Simulation summary

MoSeI (space group F-43m, no. 216) by HSE06 hybrid DFT => theoretical smallest direct band-gap energy E<sub>g</sub>,dir 1.87 eV, theoretical E<sub>g</sub>^SOC 1.70 eV